Computed values

Q: What does HSE06 give for Ce4CuPt3In2 (space group #38) (remark: doubtful: the average over energy may be far from the value at the Fermi level itself, and can even change the other way)?
A: The N(E) within ~0.4 eV of EF is 1.075 states/eV per atom.

Q: What does PBEsol give for a neutral P interstitial in Ga8P5Sb3 (space group R3) (32-atom cell)?
A: The computed highest occupied to lowest unoccupied eigenvalue gap is 0.000 eV.

Task: estimate the HSE06 result for CsAcS2 (space group #166).
Answer: formation energy from the elements -2.07 eV atom⁻¹

Task: estimate the PBEsol result for a neutral Ag monovacancy (V_{Ag}) (site 3 of 3) in Ag3Al5 (space group #99) (32-atom cell, Al-rich).
Answer: formation energy E_f 0.64 eV

Task: estimate the PBEsol result for Pd3Cu2 (space group P4/mmm) (remark: without LO-TO splitting).
Answer: highest phonon wavenumber at q = 0 (without LO–TO splitting) 244 cm^-1

Task: estimate the HSE06 result for a neutral As-on-S antisite (As_{S}) in Y8GeAs4S3 (space group #166) (32-atom cell).
Answer: N(E) within ~0.4 eV of EF 0.170 states/eV per atom

Q: What does HSE06 give for substitutional Co on the Ta site (Co_{Ta}) in TaTe4 (space group #15) (1 in 6) (remark: doubtful: it includes the strain energy of another functional's geometry)?
A: The substitution energy is 1.53 eV.

Q: What does r2SCAN+D4 give for the (010) surface of Mg2AgInS4 (space group Cm) (8.1 Å film)?
A: The conduction band minimum below the vacuum level is 3.96 eV.